{"formula": "LaHfNbO6", "sg": "P-31c", "case": "at 600 K", "xc": "r2SCAN meta-GGA", "frequency ω at which the normalized cumulative κL of 100 nm grains reaches 50% [cm-1]": 57, "frequency ω at which the normalized cumulative κL of 100 nm grains reaches 90% [cm-1]": 242}
{"formula": "IrSiTe", "sg": "P2_1/c", "xc": "r2SCAN meta-GGA", "conduction-band Fröhlich electron–phonon coupling constant": 0.332, "electron polaron binding energy Ep [meV]": 12, "electron polaron mass [mₑ]": 1.3, "Fröhlich polaron coupling constant for holes": 0.194, "polaron binding energy for holes [meV]": 7.2, "polaronic hole mass [mₑ]": 0.38}
{"formula": "AgMnCr4Se8 (silver manganese chromium selenide)", "sg": "F-43m", "case": "temperature: 300 K", "xc": "r2SCAN meta-GGA", "remark": "metallic, and in good metals electrons carry most of the heat; the lattice part leaves out scattering by electrons, so may be too high", "phonon thermal conductivity [W m⁻¹ K⁻¹]": 5.5, "κL (isotopically pure) [W m⁻¹ K⁻¹]": 5.6, "κ_lat (grain size 100 nm) [W m⁻¹ K⁻¹]": 2.7, "lattice heat diffusivity [mm²/s]": 3.1, "volumetric specific heat at constant volume [MJ/(m³ K)]": 1.80, "heat-capacity-weighted relative anharmonic linewidth (% of phonon frequency)": 0.90}
{"formula": "Zn2Mn(PO4)2", "sg": "P2_1/c", "case": "temperature: 600 K", "xc": "r2SCAN+U", "lattice thermal conductivity along the a axis [W m⁻¹ K⁻¹]": 1.4, "κL,b [W m⁻¹ K⁻¹]": 1.1, "LTC along the c-axis [W m⁻¹ K⁻¹]": 1.3}